Computed values

| Crystal | Symmetry | Case | observed | Method | Remark | Result |
|---|---|---|---|---|---|---|
| SnVSSe3 | Pm, #6 | atomically thin sheet, 2L | - | BEEF-vdW | - | work function 5.81 eV |
| AgSO4 | I-4 | (100) surface, 11.7 Å film | - | DFT-r2SCAN | - | work function 7.52 eV |
| Hf2NbGa | P4/mmm | - | - | DFT-PBEsol | - | bulk modulus 130 GPa |
| TiZr2GeO8 | I-4, #82 | - | - | DFT-HSE06 | - | calculated widest gap near the Fermi level 4.997 eV; calculated gap between filled and empty levels 4.997 eV |
| Sn2NiCu3Ag2 | Pmm2, #25 | neutral point defect Cu_Sn (site 1 of 2), relative to the pure elements, supercell of 32 atoms | - | BLYP | doubtful: it includes the strain energy of another functional's geometry | defect formation energy -0.74 eV |
| Ti4AuZn | P4/mmm | - | - | r2SCAN+SOC | - | density of states within about 0.2 eV of the Fermi level 0.629 states/eV per atom |
| SnGa3Pt2Ba2 | P1, #1 | - | - | DFT-r2SCAN | - | lattice constant a 4.286 Å; lattice constant b 6.567 Å; lattice constant c 7.431 Å; density 8.339 g/cm³; mean distance to the nearest neighbour 2.804 Å; mean distance from Sn to its 6 nearest neighbours 2.862 Å |
| Bi4Se3S5 | Cm, #8 | - | - | rev-vdW-DF2 | - | energy of formation -0.37 eV per atom |
| Sc4La2Ge3O2 | I4/mmm, #139 | (101)-oriented surface, 4.2-Å-thick slab | - | r2SCAN+rVV10 | - | work function 2.65 eV |
| CdHgS2 | I-42d | Zn substituting for Cd, 1 in 8 | - | DFT-PBEsol | - | calculated widest gap near the Fermi level 0.251 eV; calculated gap between filled and empty levels 0.251 eV |
| SrCu2SnSb2 | P-3m1 | neutral Cu vacancy, 24-atom cell | - | DFT-r2SCAN | - | mean outward shift of the defect site's first shell of neighbours -0.082 Å; largest shift of a host atom 0.316 Å |
| Sn3Pt7 | C2/m, #12 | (100)-oriented surface, 15.2-Å-thick slab | - | DFT-r2SCAN | - | surface energy 0.96 J/m² |
| Cd3Mg2S3Se2 | Imm2, #44 | (100)-oriented surface, 8.3-Å-thick slab | - | DFT-HSE06 | - | calculated smallest direct gap 2.781 eV |
| Zn5Cd2MgO8 | Pm, #6 | - | - | SevenNet-l3i5 (machine-learned potential) | - | energy of formation -1.45 eV per atom |
| PtCuSb | F-43m, #216 | (110)-oriented surface, 6.4-Å-thick slab | - | DFT-r2SCAN | - | mean distance to the nearest neighbour 2.560 Å; distance between the film's outermost nuclei 4.570 Å; shortest distance between two atoms 2.519 Å |
| BiNiTe | P3m1, #156 | - | - | r2SCAN+SOC | - | density of states within about 0.4 eV of the Fermi level 0.432 states/eV per atom |
| Nb3Ru | - | (010) film, about 9 Å thick ({110} on the underlying cubic axes) | - | DFT-PBEsol | - | work function 4.52 eV |
| NaBa3SbO6 | R-3c | neutral Na-on-Ba antisite, 44-atom cell, from the pure elements | - | DFT-PBEsol | - | defect formation energy 4.48 eV |
| SnGe11Si2 | Cm | neutral Si interstitial, 42-atom cell, from the pure elements | - | SOGGA11 | doubtful: it includes the strain energy of another functional's geometry | defect formation energy 2.69 eV |
| LaNiCuGa | R3m | (11-20) surface, 4.2 Å film | - | r2SCAN+rVV10 | - | work function 3.82 eV |
| BaPbHf2O6 | Amm2 | Sn substituting for Pb, 1 in 4 | - | DFT-HSE06 | - | lattice constant a 8.302 Å; lattice constant b 5.896 Å; lattice constant c 5.920 Å; mean distance from the doped site to its nearest neighbour 2.262 Å; change in volume per atom 0.164 % |
| TiNaCs2Br6 | Fm-3m, #225 | (110)-oriented surface, 15.4-Å-thick slab | - | DFT-r2SCAN | - | ionization potential 4.80 eV |
| Ti2TaNi2Al5 | P4/mbm | (100) surface, 12.9 Å film | - | DFT-HSE06 | - | calculated band gap 0.00 eV |
| Mg4In5Ga | P-1 | (100) surface, 10.2 Å film | - | DFT-HSE06 | - | work function 3.78 eV |
| Ra2LuSbO6 | Fm-3m | - | - | DFT-PBEsol | - | static permittivity 20.1 |
| CrSi (chromium monosilicide) | P4/nmm, #129 | (101)-oriented surface, 10.3-Å-thick slab | - | DFT (LDA) | doubtful: it includes the strain energy of another functional's geometry | surface energy 3.02 J/m² |
| InAlPd4La | I-4m2, #119 | - | - | DFT-PBEsol | - | volume 17.8 Å³ per atom |
| Ba2As | Pnma, #62 | point defect Sn_As, substituted fraction x = 1/8 | - | PET-MAD-S 1.6 (machine-learned potential) | - | substitution energy 0.66 eV |
| Ga2Au4Y3 | C2/m, #12 | (010)-oriented surface, 9.0-Å-thick slab | - | DFT-r2SCAN | - | work function 4.02 eV |
| KHSeO3 (potassium hydrogen selenite) | P-1, #2 | - | KHSeO3 (phase not stated): formation enthalpy = -773.49 kJ/mol (polycrystal, 298.15 K, solution calorimetry) | r2SCAN+D4 | - | energy of formation -1.32 eV per atom |
| ZnInAsSe | R3m | - | - | DFT (LDA) | - | calculated gap between filled and empty levels 0.000 eV |
| Ga8P7As | R3 | neutral As-on-Ga antisite (site 3 of 4), 32-atom cell, from the pure elements | - | DFT-HSE06 | doubtful: it includes the strain energy of another functional's geometry | defect formation energy 1.71 eV |